We ran DFT (r2SCAN) on Pr4YPt2Bi (space group I4/mcm) (remark: 4f moments left out) and found that its magnetic moment per atom is 0.00 μ_B/atom.
We ran DFT (r2SCAN) on Y2AgAuO4 (space group P-6m2) and found that its compression modulus is 120 GPa.
We ran r2SCAN+rVV10 on the neutral V_Al defect in GaAlTe2 (space group P63mc) and found that its change in net spin moment caused by a single vacancy is 0.00 μB.
We ran DFT (r2SCAN) on KTaN2 (space group Pna21) and found that its cell volume per atom is 18.5 Å³ per atom.
We ran hybrid DFT (HSE06) on RbNb3Mo2O14 (space group R-3m) and found that its calculated minimum direct band gap is 3.64 eV, its calculated energy gap including spin-orbit interaction is 3.60 eV, its ρ is 3.85 g cm⁻³ and its E_hull (compound itself excluded from the hull) is -18 meV atom⁻¹.
When Mg2Al2Se5 (space group R-3m) is calculated with hybrid DFT (HSE06), the calculated bandgap is 2.13 eV.
We ran DFT (r2SCAN) on LiCu6O8 (space group P-1) and found that its heat of formation is -0.81 eV/atom.
We ran DFT (r2SCAN) on Co3Rh4Ge (space group I4/mmm) and found that its compression modulus is 218 GPa.
When CaMgTeSe (space group P21/m) is calculated with r2SCAN+rVV10, the rigidity modulus is 32 GPa and the Young's modulus (Y) is 80 GPa.
We ran DFT (r2SCAN) on B8O (space group R3m) and found that its compression modulus is 217 GPa.
We ran DFT (r2SCAN) on La3Ti20N30 (space group P2/m) and found that its heat of formation is -1.64 eV/atom.
When Mn3Ge2 (space group R-3m) is calculated with DFT (r2SCAN), the average energy of a set of vacancies is 1.50 eV.
We ran DFT (r2SCAN) on Rh4Ti6N5 (space group P-3m1) (no spin) and found that its cell volume per atom is 11.2 Å³ per atom.
We ran DFT (r2SCAN) on the (1 3 0) face of beta′-YMg7 and found that its surface energy is 0.75 J m⁻².
When MgIn10Se10S6 (space group Cm) is calculated with DD-r2SCANH with spin-orbit coupling, the DD-r²SCANH E_g(min. direct) − E_g(fundamental) is 0.02 eV.
We ran DFT (r2SCAN) on ScAlN2 (space group P63mc) and found that its calculated bandgap is 3.32 eV.
We ran DFT (r2SCAN) on Li3Nb16O32 (space group P-1) and found that its magnetic moment per atom is 0.00 μ_B/atom.
When Ca17AuMo5ReO36 (space group P1) is calculated with DFT (r2SCAN), the magnetic moment per atom is 0.00 μ_B/atom.
We ran r2SCAN+rVV10 on 4Hb-TaS2 (space group P63/mmc) and found that its largest local moment is 0.26 μB, its net magnetization is 0.00 T, its absolute value of the spin polarization at E_F is 0.00 % and its energy gain of the FM state over the most stable alternative spin configuration is -25 meV per magnetic atom.
We ran r2SCAN+U on Ca3Mn2Si4O14 (space group C2/c) and found that its heat of formation is -3.04 eV/atom.
We ran r2SCAN+rVV10 on Cs3CaSn2Br9 (space group P-3c1) and found that its magnetic moment per atom is 0.00 μ_B/atom.
When Na2Pt2In (space group P-3m1) is calculated with r2SCAN+rVV10, the cell volume per atom is 21.2 Å³ per atom.
We ran DFT (r2SCAN) on the neutral V_O defect in Y3AuO6 (space group C2/m) and found that its change in net spin moment caused by a single vacancy is 0.00 μB.
When CoIr6Al (space group P4/mmm) is calculated with DFT (r2SCAN), the cell volume per atom is 13.8 Å³ per atom.